Simulation summary

oxide argyrodite BrLi₆O₅P by HSE06 hybrid DFT → electron effective mass m* 0.54 m_e